Simulation summary

DFT-PBE predicts that cubic Ti₃MnN (Pm3̄m) has a maximum local magnetic moment of 3.05 Bohr magnetons, a net magnetization of 0.40 T, an absolute value of the spin polarization at EF of 30 % and an energetic preference for ferromagnetism over the lowest-lying alternative ordering of 64 meV per magnetic atom.
r2SCAN+U gives Ba2FeTaO6 (Cmmm) a maximum local magnetic moment of 3.93 Bohr magnetons, a net magnetization of 0.00 T and an energetic preference for ferromagnetism over the lowest-lying alternative ordering of -164 meV per magnetic atom.